First-principles data

Li<sub>6</sub>WNiAs<sub>4</sub> [I222] by r2SCAN+rVV10 => ρ 4.77 g/cm3, formation energy with respect to competing phases 44 meV atom⁻¹, atomization energy per atom 3.51 eV atom⁻¹